Computed values

1. Ti2VSn intermetallic, (110)-oriented film, with a thickness of about 12 Å, orientation given in the ordered crystal's own axes: HISS calculated band gap 0.0 eV
2. Mg4PtCu intermetallic (I422): HSE06 calculated band gap 0.0 eV
3. La3Co2Ni4 (C2/m), (010) surface, 7.9 Å film: PBEsol calculated band gap 0.0 eV
4. scandium telluride (ScTe2) (Immm): HISS calculated band gap 0.0 eV
5. Mg3Ir2Ag intermetallic, (110)-oriented film, about 11 Å thick, orientation given in the ordered crystal's axes, with gold in place of the outermost silver: WC calculated band gap 0.0 eV
6. SrGe2O5 (P-1): PBEsol calculated band gap 2.5 eV
7. Ti2Rh intermetallic (I4/mmm): vdW-DF-cx calculated band gap 0.0 eV; vs experiment: Ti2Rh (phase not stated): band gap = 0 eV (a metal, no gap)
8. Ag2Te2Se (C2/m), (100) surface, 10.4 Å film: r2SCAN calculated band gap 0.0 eV
9. titanium gallium carbide (Ti3GaC) (P4/mbm), (100) surface plane, 11.6 Å slab: HISS calculated band gap 0.0 eV
10. Fe8Pt intermetallic (I4/mmm): HSE06 calculated band gap 0.0 eV
11. copper aluminum telluride (Pm), ultrathin sheet, layer number N = 1: HSE06+D3 (remark: doubtful) calculated band gap 1.9 eV; vs experiment: bulk CuAlTe2 (I-42d): band gap = 2.06 eV (approximate)
12. ordered In0.5Ga0.5BAs2 (010) surface (P1), 3.7 Å slab: HSE06 calculated band gap 1.9 eV
13. TaFe4Al3 intermetallic (P4/mmm), (110) surface plane, 10.3 Å slab: PBEsol calculated band gap 0.0 eV
14. ZrSnS4 (Imma), (110) surface, 10.3 Å film: HSE03 calculated band gap 1.8 eV
15. calcium indium nitride (Ca3InN3) (P6_3/m), (0001) surface plane, 10.0 Å slab: HISS+SOC calculated band gap 2.2 eV
16. Cu2 Si1 Te3 (Cc): HSE06 calculated band gap 1.0 eV